1. bare monoclinic HfO2(001), surface Hf atom (bonded to 6 O, and to Cl of the adsorbate; 1.1 Å below the adsorbate-free surface's top heavy atom) beside intact adsorbed HfCl4, coverage 0.95 per nm²: PBEsol ΔSCF on r²SCAN+rVV10 geometries (remark: its lab check passed, but had no case like this; the surface is metastable, as it has a lower form; partly dissociated, with a bond stretched by over 18%; a bond of the surface opens; less sure for a transition metal in a compound) Hf 4f7/2 binding energy shift relative to the substrate peak 0.14 eV